First-principles data

* BaAlGaSe4 (space group Ama2, No. 40), ε = +3% along [001], all other strain components zero: DFT (r2SCAN) (remark: without LO-TO splitting) highest zone-center phonon 380 cm-1
* TaPdAl (space group I4mm, No. 107): hybrid DFT (HSE06) (remark: without LO-TO splitting) highest zone-center phonon 345 cm-1
* Al4Se4BrClI2 (space group P1): HSE06+D3(BJ) (remark: without LO-TO splitting) highest zone-center phonon 539 cm-1
* BeHgZn2S4 (space group R3m, No. 160), uniaxial [1-100] strain of +1.5%: DFT-PBEsol (remark: without LO-TO splitting) highest zone-center phonon 590 cm-1
* CaSnTi2O6 (space group Amm2, No. 38): DFT-PBEsol (remark: without LO-TO splitting) highest zone-center phonon 820 cm-1
* MoZn2Al (space group P4/mmm, No. 123), under +1.5% shear between [100] and [001]: DFT (LDA) (remark: without LO-TO splitting) highest zone-center phonon 346 cm-1
* Ga6AsP3Sb2 (space group P1): PET-MAD-S 1.6+D3(BJ) (machine-learned potential) (remark: without LO-TO splitting) highest zone-center phonon 363 cm-1
* ordered Mg0.5Zn0.5Se (space group Pmn21, No. 31): DFT (r2SCAN) (remark: without LO-TO splitting) highest zone-center phonon 274 cm-1